Computed values

crystal	symmetry	functional	result
CaZnBi₂	I4/mmm	r2SCAN+rVV10	electric field gradient (EFG) Vzz at calcium nuclei 0.40 ×10²¹ V/m²; calcium electric field gradient (EFG) asymmetry parameter 0.00; size of the Ca NMR quadrupolar coupling CQ 0.399 MHz; maximum calcium nuclear quadrupole resonance (NQR) frequency 0.085 MHz; electric field gradient (EFG) Vzz at zinc nuclei -1.48 ×10²¹ V/m²; zinc electric field gradient (EFG) asymmetry parameter 0.00
Cu2ZnSbS4	I-42m	r2SCAN	electric field gradient (EFG) Vzz at sulfur nuclei 9.44 ×10²¹ V/m²; sulfur electric field gradient (EFG) asymmetry parameter 0.32; size of the S NMR quadrupolar coupling CQ 15.8 MHz; maximum sulfur nuclear quadrupole resonance (NQR) frequency 8.05 MHz